{"compound": "LaAuCu2 (11-20) surface", "space_group": "R3m", "system": "6.4-Å-thick slab", "method": "r2SCAN meta-GGA", "calculated Eg [eV]": 0.00}
{"compound": "NbPt3Al2 (110) surface", "space_group": "P4/mmm", "system": "8.0-Å-thick slab", "method": "r2SCAN meta-GGA", "work function Φ [eV]": 4.68}
{"compound": "rock-salt CdTe", "observed": "CdTe (F-43m): refractive index = 2.67 (below the gap)", "method": "TM", "optical reflectivity at a wavelength of 589 nm [%]": 41.95, "refractive index n (λ = 589 nm)": 4.544, "optical constant k at λ = 589 nm": 0.758, "refractive index n (λ = 193 nm)": 1.461, "optical constant k at λ = 193 nm": 2.167}
{"compound": "Cu2AlTeSe2", "space_group": "Cmc21", "system": "(110) surface, 11.9 Å film", "method": "mBEEF", "remark": "doubtful: it includes the strain energy of another functional's geometry", "surface energy per unit area [J/m^2]": 0.36}